Computed values

HSE06 gives Nb substituting for Al (site 3 of 3) in Al4CO4 (Cmc21) (12.5% Nb) (remark: doubtful: differences from other cells or methods may come from unequal k-meshes, smearings or other settings) a highest spin moment of any atom of 0.897 μB.
r2SCAN+D3(BJ) gives monoclinic La3AgO6 (lanthanum silver oxide) (P2/m, No. 10) a calculated widest DOS gap near the Fermi level E_F of 2.067 eV and a calculated energy gap between occupied and unoccupied states of 1.438 eV.
PBEsol gives the (100) surface of SrPdAgAs2 (P4/nmm) (6.6 Å film) a surface energy of 0.95 J m⁻².
PET-OMat-S (machine-learned potential) gives orthorhombic BaCaCdAs2 (barium calcium cadmium arsenide) (Cmc21, No. 36) a lowest zone-centre optic mode frequency (negative when imaginary) of 56.08 cm^-1.